KCuPdSe5 (space group P2_1/m, #11) was studied in DD-r2SCANH with spin-orbit coupling, where its calculated E_gap equals 1.76 eV.
SrEu2BN3 (space group P4/mmm, #123) was studied in DFT (r2SCAN), where its magnetization M equals 2.00 Bohr magnetons per atom.
chalcopyrite CGSe was studied in hybrid DFT (HSE06), where its calculated E_gap equals 1.41 eV. Experiment gives it a band gap of 1.68 eV (chalcopyrite, 300 K).
Cs2ThI3Cl3 (space group R3, #146) was studied in DFT (r2SCAN), where its mean atomic volume equals 45.4 Å3/atom.